DFT results

Crystal	Space group	Method	Result
V3Fe2	P4/mmm	r2SCAN meta-GGA	electrons per atom (filled shells, V 3d) 4.0; band centre from the Fermi level (filled shells, V 3d) -2.00 eV; electrons per atom (filled shells, Fe 3d) 6.7; band centre from the Fermi level (filled shells, Fe 3d) -2.98 eV
Sr2Rh2Zn3	C2/m	r2SCAN meta-GGA	electrons per atom (filled shells, Rh 4d) 9.0; band centre from the Fermi level (filled shells, Rh 4d) -2.00 eV; electrons per atom (filled shells, Zn 3d) 10; band centre from the Fermi level (filled shells, Zn 3d) -7.23 eV
Au4In2SnSb	Fmmm	r2SCAN meta-GGA	electrons per atom (filled shells, Sn 5s) 1.7; band centre from the Fermi level (filled shells, Sn 5s) -7.10 eV; electrons per atom (filled shells, Sn 5p) 2.5; band centre from the Fermi level (filled shells, Sn 5p) -3.48 eV; electrons per atom (filled shells, Sb 5s) 1.8; band centre from the Fermi level (filled shells, Sb 5s) -9.24 eV
Ac2NiSnO6	P2_1/c	r²SCAN+U	electrons per atom (filled shells, Ni 3d) 8.2; band centre from the valence band top (filled shells, Ni 3d) -2.66 eV; electrons per atom (filled shells, Ac 6d) 1.1; band centre from the valence band top (filled shells, Ac 6d) -2.84 eV; electrons per atom (filled shells, Ac 5f) 0.4; band centre from the valence band top (filled shells, Ac 5f) -2.55 eV
CsAgNpS3	Cmcm	r²SCAN+rVV10	electrons per atom (filled shells, Cs 5p) 6.0; band centre from the valence band top (filled shells, Cs 5p) -8.02 eV; electrons per atom (filled shells, Ag 4d) 9.7; band centre from the valence band top (filled shells, Ag 4d) -3.87 eV; electrons per atom (filled shells, Np 6d) 2.4; electrons per atom (filled shells, Np 5f) 4.0
Cs4Mn3F10	I4/mmm	r²SCAN+U	electrons per atom (filled shells, Cs 5p) 5.9; band centre from the valence band top (filled shells, Cs 5p) -6.79 eV; electrons per atom (filled shells, Mn 3d) 5.1; band centre from the valence band top (filled shells, Mn 3d) -1.70 eV; electrons per atom (filled shells, F 2p) 5.8; band centre from the valence band top (filled shells, F 2p) -3.48 eV
Ag3PbF7	Cm	r2SCAN meta-GGA	electrons per atom (filled shells, Ag 4d) 9.9; band centre from the valence band top (filled shells, Ag 4d) -0.92 eV; electrons per atom (filled shells, Pb 6s) 0.8; band centre from the valence band top (filled shells, Pb 6s) -8.29 eV; electrons per atom (filled shells, Pb 6p) 0.7; band centre from the valence band top (filled shells, Pb 6p) -5.21 eV
Ti2Pt2SnSi	Pm	r2SCAN meta-GGA	electrons per atom (filled shells, Ti 3d) 2.8; band centre from the valence band top (filled shells, Ti 3d) -1.84 eV; electrons per atom (filled shells, Pt 5d) 8.8; band centre from the valence band top (filled shells, Pt 5d) -4.22 eV; electrons per atom (filled shells, Sn 5s) 1.4; band centre from the valence band top (filled shells, Sn 5s) -7.74 eV